Sn2Zn3O5 [#44] / GGA-PBE / ΔEf: -1.17 eV/atom